Simulation summary

Formula	Space group	System	Method	Result
tetragonal germanium ditelluride (GeTe2)	I-42d, No. 122	-	r2SCAN+rVV10	atomic volume 33.8 A^3/atom
monoclinic Ca2BN	C2/m, No. 12	-	r2SCAN+rVV10	phonon MFP at 50% of cumulative κL at 300 K from the Boltzmann transport equation with r2SCAN 58.4 nm; proportion of heat-carrying phonon scattering due to four-phonon interactions in an r2SCAN BTE calculation at 300 K 4.0 %
Sr2Ca2Sb2O	I4/mmm	-	Boltzmann equation in r2SCAN+rVV10	fraction of the phonon thermal conductivity carried by interband tunneling at 300 K (r2SCAN BTE) 2.95 %; max/min LTC anisotropy at 300 K (DFT-r2SCAN + BTE) 2.81; smallest principal value of the lattice thermal conductivity tensor at 300 K from the Boltzmann transport equation with r²SCAN 2.05 W m⁻¹ K⁻¹; average phonon broadening relative to mode frequency at 300 K from the BTE with the r2SCAN functional 2.46 %; Tr(κL)/3 at 300 K from DFT (r2SCAN) and the Boltzmann transport equation 4.53 W m⁻¹ K⁻¹
orthorhombic Mn5Ga2Si	Cmcm, No. 63	(100) slab	r2SCAN	γ_surf 1.63 J/m2